DFT results

copper (#225), solute In on the (111) surface, unreconstructed, with the A step (close-packed, with a square microfacet), on the vicinal (557) surface with terraces 12.4 Å wide, one In per 7.6 Å of step, with In attached to the step as an adatom by GGA-PBEsol (remark: converged only to about 0.04 eV) → change in the work function from the clean surface's -0.13 eV